m-HfO2, N(O)–Y(Hf) complex
functional: HSE06
remark: the host may rearrange around N_O–Y_Hf(+2)
net spin moment (charge +2): 0 μB

ZrHfO4 (Pc), Ta(Hf)–Y(Hf) complex, ordered alloy structure
functional: HSE06
remark: some electrons of Ta_Hf–Y_Hf(-5) may be the host's own; Ta_Hf–Y_Hf(-5) may not be converged
net spin moment (charge -5): 1 μB

α-quartz SiO2 (P3221), Al on Si's site next to Hf on Si's site
functional: HSE06
remark: the host may rearrange around Al_Si–Hf_Si(+1)
net spin moment (charge +1): 2 μB

2H-MoS2 (P63/mmc), N on S's site next to Re on Mo's site
functional: HSE06
net spin moment (charge 0): 0 μB